First-principles data

Experimentally, CdF2 (Fm-3m) has a density of 6.33 g/cm³ (298 K) and a cohesive energy of 3.32 eV per atom (heats of formation). With DFT (r2SCAN), we obtain for CdF₂ (cadmium(II) fluoride) (P4₂/mnm) a density of 5.46 g/cm³ and a cohesive energy of 3.39 eV/atom.
Calculations on Ti4Os3Be (P4/mmm) with DFT (r2SCAN) yield a density of 11.30 g/cm³, an energy above competing phases of 18 meV/atom, a cohesive energy of 6.49 eV/atom and a states at Fermi level of 0.17 per eV per atom.